Calculated properties

monoclinic molybdenum phosphide (Mo8P5) (space group #6), neutral V_P defect (site 3 of 5), supercell of 26 atoms by r²SCAN+SOC => density of states within about 0.4 eV of the Fermi energy 0.612 states/eV per atom